Calculated properties

* gas-phase reaction VCl3Br → VCl3 + Br: PBE0-D3(BJ) V-Br distance to the leaving ligand in the reactant 2.272 Å, total Wiberg-Mayer bond order to the leaving ligand 1.09, relaxed force constant of the bond that breaks 232 N/m, Bader charge on the leaving ligand in the reactant -0.42 e, electronic dissociation energy to unrelaxed fragments 279 kJ/mol